First-principles data

Sc2S3 (space group #164), 300 K by r2SCAN+rVV10 -> lattice thermal conductivity 7.1 W/(m K), isotopically pure lattice thermal conductivity 7.1 W/(m K), lattice thermal conductivity in 100 nm grains 4.7 W/(m K), lattice thermal diffusivity 4.1 mm²/s, isochoric heat capacity 1.72 MJ/(m³ K), heat capacity weighted anharmonic linewidth percent of frequency 1.5
Mg3CdO4 (space group #65), 300 K by r2SCAN -> lattice thermal conductivity (a) 8.4 W/(m K), lattice thermal conductivity (b) 7.3 W/(m K), lattice thermal conductivity (c) 11 W/(m K)
double perovskite Sr2CoTeO6, 300 K by r2SCAN+U -> lattice thermal conductivity (a) 2.8 W/(m K), lattice thermal conductivity (b) 2.7 W/(m K), lattice thermal conductivity (c) 2.7 W/(m K)
Ta2O5 (space group #63), 300 K by r2SCAN -> lattice thermal conductivity (a) 12 W/(m K), lattice thermal conductivity (b) 4.7 W/(m K), lattice thermal conductivity (c) 4.5 W/(m K); vs lab value: Ta2O5 (phase not stated): thermal conductivity = 0.2 W/(m K) (thin film coating, photothermal displacement)
InGa3As4 (space group #215), 600 K by r2SCAN+rVV10 -> lattice thermal conductivity 11 W/(m K), isotopically pure lattice thermal conductivity 11 W/(m K), lattice thermal conductivity in 100 nm grains 5.6 W/(m K), lattice thermal diffusivity 6.3 mm²/s, isochoric heat capacity 1.71 MJ/(m³ K), heat capacity weighted anharmonic linewidth percent of frequency 1.6
WSeS (space group #164), 300 K by r2SCAN+rVV10 -> lattice thermal conductivity (a) 81 W/(m K), lattice thermal conductivity (b) 81 W/(m K), lattice thermal conductivity (c) 2.4 W/(m K)
HfGeO4 (space group #88), 300 K by r2SCAN -> lattice thermal conductivity 12 W/(m K), isotopically pure lattice thermal conductivity 13 W/(m K), lattice thermal conductivity in 100 nm grains 7.5 W/(m K), lattice thermal diffusivity 4.3 mm²/s, isochoric heat capacity 2.87 MJ/(m³ K), heat capacity weighted anharmonic linewidth percent of frequency 1.1
GdCrTeO6 (space group #163), 600 K by r2SCAN+U -> lattice thermal conductivity (a) 5.4 W/(m K), lattice thermal conductivity (b) 5.4 W/(m K), lattice thermal conductivity (c) 4.3 W/(m K)
AlSiO3 (space group #162), 600 K by r2SCAN -> lattice thermal conductivity 24 W/(m K), isotopically pure lattice thermal conductivity 24 W/(m K), lattice thermal conductivity in 100 nm grains 15 W/(m K), lattice thermal diffusivity 7.3 mm²/s, isochoric heat capacity 3.34 MJ/(m³ K), heat capacity weighted anharmonic linewidth percent of frequency 1.4
Ta2NiRuSn2 (space group #122), 300 K by r2SCAN -> lattice thermal conductivity (a) 13 W/(m K), lattice thermal conductivity (b) 13 W/(m K), lattice thermal conductivity (c) 12 W/(m K)
alpha-BiBr, 300 K by r2SCAN+rVV10 -> lattice thermal conductivity 0.78 W/(m K), isotopically pure lattice thermal conductivity 0.78 W/(m K), lattice thermal conductivity in 100 nm grains 0.68 W/(m K), lattice thermal diffusivity 0.66 mm²/s, isochoric heat capacity 1.18 MJ/(m³ K), heat capacity weighted anharmonic linewidth percent of frequency 3.1
Mg2SnO4 (space group P4122), at 600 K by r2SCAN -> lattice thermal conductivity (a) 7.5 W/(m K), lattice thermal conductivity (b) 7.5 W/(m K), lattice thermal conductivity (c) 8.2 W/(m K)
CaSnO3 (space group #148), 300 K by r2SCAN -> lattice thermal conductivity 12 W/(m K), isotopically pure lattice thermal conductivity 13 W/(m K), lattice thermal conductivity in 100 nm grains 6.8 W/(m K), lattice thermal diffusivity 5.1 mm²/s, isochoric heat capacity 2.42 MJ/(m³ K), heat capacity weighted anharmonic linewidth percent of frequency 1.5; vs lab value: CaSnO3 (Pnma): thermal conductivity = 0.0302 W/(cm K) (ceramic, 317.9 K, sample density 5.08 g/cm3, water absorption 0.57%, longitudinal heat flow)
Li4SrN2 (space group I41/amd), at 300 K by r2SCAN -> lattice thermal conductivity (a) 10 W/(m K), lattice thermal conductivity (b) 10 W/(m K), lattice thermal conductivity (c) 3.6 W/(m K)
MgZrPd2Bi2 (space group I-42d), at 600 K by r2SCAN (remark: metallic, and in good metals electrons carry most of the heat; the lattice part leaves out scattering by electrons, so may be too high) -> lattice thermal conductivity (a) 2.4 W/(m K), lattice thermal conductivity (b) 2.4 W/(m K), lattice thermal conductivity (c) 2.3 W/(m K)
CaMg5As4 (space group P-3m1), at 300 K by r2SCAN -> lattice thermal conductivity 2.3 W/(m K), isotopically pure lattice thermal conductivity 2.3 W/(m K), lattice thermal conductivity in 100 nm grains 1.7 W/(m K), lattice thermal diffusivity 1.3 mm²/s, isochoric heat capacity 1.73 MJ/(m³ K), heat capacity weighted anharmonic linewidth percent of frequency 3.0
cubic YOF (space group #216), 600 K by r2SCAN -> lattice thermal conductivity 6.6 W/(m K), isotopically pure lattice thermal conductivity 6.6 W/(m K), lattice thermal conductivity in 100 nm grains 5.3 W/(m K), lattice thermal diffusivity 2.2 mm²/s, isochoric heat capacity 3.03 MJ/(m³ K), heat capacity weighted anharmonic linewidth percent of frequency 5.3
MgO2 (space group Pa-3), at 600 K by r2SCAN -> lattice thermal conductivity 18 W/(m K), isotopically pure lattice thermal conductivity 18 W/(m K), lattice thermal conductivity in 100 nm grains 14 W/(m K), lattice thermal diffusivity 4.5 mm²/s, isochoric heat capacity 3.99 MJ/(m³ K), heat capacity weighted anharmonic linewidth percent of frequency 2.6
Ag3Hg2In3Te8 (space group #81), 300 K by r2SCAN+rVV10 -> lattice thermal conductivity (a) 0.73 W/(m K), lattice thermal conductivity (b) 0.73 W/(m K), lattice thermal conductivity (c) 0.57 W/(m K)
Ca2NI (space group #194), 300 K by r2SCAN -> lattice thermal conductivity 4.2 W/(m K), isotopically pure lattice thermal conductivity 4.2 W/(m K), lattice thermal conductivity in 100 nm grains 3.0 W/(m K), lattice thermal diffusivity 2.5 mm²/s, isochoric heat capacity 1.66 MJ/(m³ K), heat capacity weighted anharmonic linewidth percent of frequency 3.4
ordered inverse spinel Mg2MnO4, 300 K by r2SCAN+U -> lattice thermal conductivity (a) 25 W/(m K), lattice thermal conductivity (b) 25 W/(m K), lattice thermal conductivity (c) 27 W/(m K)
MoSI (space group F-43m), at 300 K by r2SCAN -> lattice thermal conductivity 4.3 W/(m K), isotopically pure lattice thermal conductivity 4.3 W/(m K), lattice thermal conductivity in 100 nm grains 2.8 W/(m K), lattice thermal diffusivity 2.8 mm²/s, isochoric heat capacity 1.55 MJ/(m³ K), heat capacity weighted anharmonic linewidth percent of frequency 0.74
Ca2BiO2(AsO4) (space group #36), 600 K by r2SCAN -> lattice thermal conductivity 1.1 W/(m K), isotopically pure lattice thermal conductivity 1.1 W/(m K), lattice thermal conductivity in 100 nm grains 1.0 W/(m K), lattice thermal diffusivity 0.44 mm²/s, isochoric heat capacity 2.62 MJ/(m³ K), heat capacity weighted anharmonic linewidth percent of frequency 7.6
SnI2O6F2 (space group P21), at 300 K by r2SCAN+rVV10 -> lattice thermal conductivity 2.9 W/(m K), isotopically pure lattice thermal conductivity 2.9 W/(m K), lattice thermal conductivity in 100 nm grains 2.3 W/(m K), lattice thermal diffusivity 1.3 mm²/s, isochoric heat capacity 2.22 MJ/(m³ K), heat capacity weighted anharmonic linewidth percent of frequency 2.2